Task: estimate the r2SCAN molecular dynamics result for the recoil ejection of NH2 from the surface of Si(100)-(2×1), with one NH2 and one H on each dimer, and every NH2 on the same side of the row (kick along the outward normal to the group NH2 as a whole, which has 1 N-Si bond to the surface and whose N lies 0.61 Å below the highest atom, 1.18 nm² cell at 0 K) (remark: this method missed its lab check on differences between elements' cohesive energies; the threshold for a recoil of one of its atoms alone could be quite different).
Answer: threshold recoil energy E_th 4.67 eV and recoil threshold in units of the frozen-atom removal energy 1.21

Task: estimate the r2SCAN molecular dynamics result for the recoil ejection of Cl from the surface of hydroxylated monoclinic HfO2(-111), with 2.3 terminal OH and 2.3 bridging OH per nm², then modified (OH replaced by Cl: 0.8 per nm²) (kick along the outward normal to the Cl atom, which has 3 Cl-Hf bonds to the surface and is outermost, 1.31 nm² cell at 0 K) (remark: not checked against measurements; the fragment may still share charge with the slab where its flight was stopped).
Answer: threshold recoil energy E_th 6.10 eV and recoil threshold in units of the frozen-atom removal energy 1.11